| formula | symmetry | theory | electron mass (along b) [m_e] | electron mass (at 4° from a) [m_e] | electron mass (at 4° from the normal to the ab plane) [m_e] |
|---|---|---|---|---|---|
| Cs₅H₄Br | No. 12 | r2SCAN+rVV10 | 0.62 | 1.0 | 2.9 |